Simulation summary

Formula & Symmetry & lab value & Theory & Remark & Result \\
\hline
Sc7Cl12 & R-3 & - & r2SCAN+rVV10//rev-vdW-DF2 & not checked against measurements; has imaginary modes; open d shells are described poorly without a U; counts from a magnetic state of an element, which rev-vdW-DF2 finds nonmagnetic & formation energy -2.16 eV per atom \\
Magnéli phase Ti$_{5}$O$_{9}$ & - & formation enthalpy = -4319.5 kJ/mol (298 K) & RPBE//rev-vdW-DF2 & not checked against measurements; open d shells are described poorly without a U & formation energy -2.79 eV per atom \\
TiAl & P4/mmm & TiAl (L10 (γ), P4/mmm): formation enthalpy = -75.3 kJ/mol (298 K) & RPBE on rescaled r2SCAN geometries & run without spin, though r2SCAN would give the crystal moments & formation energy -0.40 eV per atom \\
W$_{2}$B & I4/mcm & formation enthalpy = -66.9 kJ/mol (tetragonal, 298 K) & r2SCAN+rVV10//rev-vdW-DF2 & not checked against measurements & formation energy -0.27 eV per atom \\
ScBr$_{3}$ & R-3 & - & RPBE//rev-vdW-DF2 & not checked against measurements; has imaginary modes & formation energy (from solid Sc and Br₂ gas) -1.72 eV per atom \\
Ni2In-type Zr$_{2}$Al & - & - & RPBE//rev-vdW-DF2 & - & formation energy -0.36 eV per atom \\
HfZn22 & Fd-3m & - & rev-vdW-DF2 & not checked against measurements & formation energy -0.04 eV per atom \\
monoclinic Mo$_{4}$O$_{11}$ & - & formation enthalpy = -2834 kJ/mol (mP60, single crystal, 298.15 K, derived from peritectic phase equilibrium) & rev-vdW-DF2 & not checked against measurements; has imaginary modes & formation energy -2.08 eV per atom \\